We ran LAK on r2SCAN geometries on an O atom (bonded to 1 Ga and 2 Zn at 1.81 to 2.04 Å) in amorphous InGaZnO4 (cooled at 3 K/ps) (defect-free, quenched sample 5) (remark: such values missed their lab check; a learned potential made the glass) and found that its quadrupole coupling C_Q of ¹⁷O is 4.07 MHz.